Computed values

compound; space group; system; functional; result; measured
brookite (titania); -; -; RPBE; effective mass of electrons 1.59 m₀; TiO2 (anatase, I41/amd): electron mass 1 m_e (smallest effective mass, slightly oxygen-deficient)
LuCu2In; Fm-3m; on the lattice of LuAu2In; DFT-PBE; calculated VBM–CBM gap 0.00 eV; -
Ru2Co2PtAl5; P4mm; [001] axis strained uniaxially by +2.4%; MACE-MPA-0 (machine-learned potential); "strain-induced change in total energy 4.826 meV/atom; longitudinal stress in uniaxial tension (+) or compression (−) 4.696 GPa"; -
ordered WS0.5Se1.5; P2/m; +2% (001) biaxial strain; optB88-vdW; calculated VBM–CBM gap 0.78 eV; -
CdI2-type hafnium diselenide; -; -1% (0001) biaxial strain; PBE+D3(BJ); "strain-induced change in total energy 2.622 meV/atom; ⟨σ∥⟩ (tension positive) -1.473 GPa"; -
CoNi2SO6; R3; -; SevenNet-l3i5 (machine-learned potential); V/N 9.7 Å³/atom; -
Hg3ZnSe2TeS; Pm; -; DFT-PBEsol; "d_min(Te–first shell) 2.739 angstrom; maximum distance from Te to its first-shell neighbors 2.748 angstrom"; -
Sr2TiSnO6; I4/m; [110] axis strained uniaxially by +1%; SevenNet-0 (machine-learned potential); V/N 13.0 Å³/atom; -